Calculated properties

Crystal; Space group; System; experimental value; Theory; Remark; E_surf [J/m²]
B2 NiAl; Pm-3m; (110) surface, 12.3 Å film; -; DFT (PBEsol); doubtful: it includes the strain energy of another functional's geometry; 1.85
BaCuP(11-20) slab; P63/mmc, hexagonal; t_film = 8.5 Å; -; PW91; doubtful: it includes the strain energy of another functional's geometry; 0.76
ordered Ba0.1Sr0.1Ca0.8(1 1 0) slab; P4/m, tetragonal; t_film = 12.4 Å; -; PET-OMAD-S (machine-learned potential); -; 0.49
CaZrS3(0 1 0) slab; Pnma, orthorhombic; t_film = 3.7 Å; -; DFT-LDA; doubtful: it includes the strain energy of another functional's geometry; 0.60
ZnSiN2(11-20) slab; P3m1, trigonal; t_film = 9.2 Å; -; DFT (PBE); -; 0.90
Co2NiSi6(11-20) slab; P-3m1, trigonal; t_film = 7.5 Å; -; DFT (PBEsol); -; 1.84
Hf2TiCN2; Imm2; (010) surface, 11.3 Å film; -; DFT (r2SCAN); -; 1.69
thortveitite-type Sc2Si2O7(1 1 0) slab; -; t_film = 10.1 Å; -; DFT (r2SCAN); doubtful: it includes the strain energy of another functional's geometry; 1.03
HfTa2O6(1 0 0) slab; I4/mmm, tetragonal; t_film = 7.1 Å; -; DFT (PBEsol); -; 1.00
TiSiO4(0 1 0) slab; Cmmm, orthorhombic; t_film = 9.5 Å; -; DFT (PBE); -; 1.07
monoclinic ZrO2(0 1 0) slab; P21/c, monoclinic; t_film = 7.9 Å; ZrO2 (monoclinic, P21/c): mean surface energy = 3.4 J/m² (surface enthalpy, anhydrous surface, averaged over facets, calorimetry on nanoparticles); DFT-LDA; doubtful: it includes the strain energy of another functional's geometry; 2.60
ordered In0.2Ga0.4Al0.4As(11-20) slab; R3m, rhombohedral; t_film = 8.1 Å; -; revPBE; doubtful: it includes the strain energy of another functional's geometry; 0.47
NiSi2(1 1 1) slab; Fm-3m, cubic; t_film = 6.2 Å; -; PET-OMat-S (machine-learned potential); -; 1.14
half-Heusler LiCdAs; F-43m; (110) surface, 8.9 Å film; -; PBEsol+D3(BJ); doubtful: it includes the strain energy of another functional's geometry; 0.83
ordered Cd0.4Hg0.4Zn0.2S(1 0 0) slab; Imm2, orthorhombic; t_film = 8.1 Å; -; Stillinger-Weber (force field); -; 0.85
Ti2CN(10-10) slab; R-3m, rhombohedral; t_film = 4.3 Å; -; DFT (r2SCAN); doubtful: it includes the strain energy of another functional's geometry; 3.57
In3PAsSb; Imm2; (010) surface, 4.4 Å film; -; DFT (r2SCAN); -; 0.44
ZrGe(0 0 1) slab; Fm-3m, cubic; t_film = 21.6 Å; -; PET-OMat-S (machine-learned potential); -; 0.89
bcc In(1 1 0) slab; -; t_film = 10.8 Å; In (I4/mmm): mean surface energy = 0.63 J/m² (generally measured just below the melting point); optB88-vdW; -; 0.43
ordered GaTe0.5Se0.5(11-20) slab; R-3m, rhombohedral; t_film = 5.9 Å; -; PET-OMat-S (machine-learned potential); -; 0.25
Mo2Pt3Pd; Pmm2; (110) surface, 6.7 Å film; -; PET-OMat-S (machine-learned potential); -; 1.94
FeAsS; P21/c; (010) surface, 14.0 Å film; -; DFT (PBE); doubtful: it includes the strain energy of another functional's geometry; 1.18
CuZn; R-3m; (10-10) surface, 6.0 Å film; -; WC; doubtful: it includes the strain energy of another functional's geometry; 1.74
PdNiSn2(1 0 0) slab; Pmn21, orthorhombic; t_film = 3.9 Å; -; PET-OMat-S (machine-learned potential); -; 0.89